## bare, unpassivated (0001) surface of the α polymorph of Al2O3, surface Al atom (bonded to 3 O, and to C of the adsorbate; 0.6 Å above the adsorbate-free surface's top heavy atom) beside reacted AlHMe2 (split into CH3Al (on O), H (on Al) and CH3 (on Al)), adsorption density 0.73 nm⁻²
r2SCAN+rVV10 results
remark: other products may be lower
d_min(Al–O): 1.73 Å
largest bonded Al–O distance: 1.88 Å
aluminum–carbon bond distance to the adsorbate: 1.95 Å